{"formula": "half-Heusler LiZnSb", "case": "Si at the Sb position (SiSb), 1 in 8", "xc": "HSE03", "remark": "doubtful", "net spin moment of the cell [μB]": 0.249, "largest spin moment on one atom [μB]": 0.025}
{"formula": "Zn3S2Se", "sg": "Imm2, No. 44", "case": "(100) face, 9.6 Å film", "xc": "DFT (PBEsol)", "surface energy [J/m2]": 0.48}
{"formula": "Ge2SbGaTe5", "sg": "P3m1, No. 156", "xc": "rev-vdW-DF2", "density of states within about 0.4 eV of the Fermi level [states/eV per atom]": 0.340}
{"formula": "V2CP MAX phase", "case": "(11-20) face, 4.6 Å film", "xc": "DFT (PBEsol)", "surface energy [J/m2]": 2.84}
{"formula": "face-centered cubic K", "case": "neutral H at an interstitial site (H_i), 27-atom cell", "xc": "DFT (PBEsol)", "density of states within about 0.4 eV of the Fermi level [states/eV per atom]": 0.720}
{"formula": "CoCu4 intermetallic", "sg": "C2/m, No. 12", "case": "(100) face, 7.3 Å film", "xc": "WC", "work function [eV]": 4.72}
{"formula": "tantalum niobium vanadium oxide Ta2NbVO10", "sg": "Pm, No. 6", "xc": "r2SCAN meta-GGA", "energy of mixing from Ta3NbO10 and NbV3O10 in the Pm structure [meV/atom]": 12.93}
{"formula": "tin silicide SnSi3", "sg": "P3m1, No. 156", "case": "(11-20) face, 4.0 Å film, hydrogen-capped", "xc": "DFT (PBEsol)", "ionization energy [eV]": 5.49}
{"formula": "PtNiSi2", "sg": "Pmc21", "xc": "DFT-LDA", "remark": "doubtful: it includes the strain energy of another functional's geometry", "energy of formation [eV/atom]": -0.62}
{"formula": "TiTaCo8Cu2", "sg": "R3m", "xc": "r2SCAN meta-GGA", "remark": "doubtful: it includes the strain energy of another functional's geometry", "energy of formation [eV/atom]": -0.03}
{"formula": "Hf3CN2", "sg": "I4/mmm, No. 139", "xc": "r2SCAN meta-GGA", "density of states within about 0.4 eV of the Fermi level [states/eV per atom]": 0.213}
{"formula": "InGa2Sb3", "sg": "P3m1", "case": "(11-20) surface, 6.6 Å film", "xc": "DFT (PBEsol)", "surface energy [J/m2]": 0.51}